DFT-HSE06 run on cassiterite (SnO2), point defect S_O finished: nearest-neighbor S-O distance (charge state +6) = 1.52 Å, displacement of S from the lattice site in charge state +6 = 1.77 Å, nearest-neighbor S-O distance (charge state +4) = 1.60 Å, displacement of S from the lattice site in charge state +4 = 1.48 Å, nearest-neighbor S-Sn distance (charge state 0) = 2.32 Å, displacement of S from the lattice site in charge state 0 = 0.47 Å
DFT-HSE06 run on HfZrO4 [Cmmm], point defect S_O, 4j site coordinated to 2 Hf and 1 Zr atoms, average bond length 2.10 Å finished: nearest-neighbor S-O distance (charge state +6) = 1.50 Å, displacement of S from the lattice site in charge state +6 = 1.83 Å, nearest-neighbor S-O distance (charge state +4) = 1.58 Å, displacement of S from the lattice site in charge state +4 = 1.76 Å, nearest-neighbor S-Hf distance (charge state 0) = 2.44 Å, displacement of S from the lattice site in charge state 0 = 0.64 Å
DFT-r2SCAN run on ZrO2 [P4_2/nmc], point defect S_O finished: nearest-neighbor S-O distance (charge state +6) = 1.55 Å, displacement of S from the lattice site in charge state +6 = 1.96 Å, nearest-neighbor S-O distance (charge state +2) = 1.67 Å, displacement of S from the lattice site in charge state +2 = 0.12 Å
DFT-HSE06 run on ferroelectric LiTaO3 [R3c], S on O's site finished: nearest-neighbor S-O distance (charge state +4) = 1.60 Å, displacement of S from the lattice site in charge state +4 = 1.46 Å, nearest-neighbor S-O distance (charge state +2) = 1.67 Å, displacement of S from the lattice site in charge state +2 = 0.76 Å, nearest-neighbor S-Li distance (charge state 0) = 2.19 Å, displacement of S from the lattice site in charge state 0 = 0.39 Å